Simulation summary

Zr3Ti2TaN6 (C2/m) | r2SCAN meta-GGA | mean Bader charge (Zr) 1.94 e | mean Bader charge (Ti) 1.80 e | mean Bader charge (Ta) 2.11 e | mean Bader charge (N) -1.92 e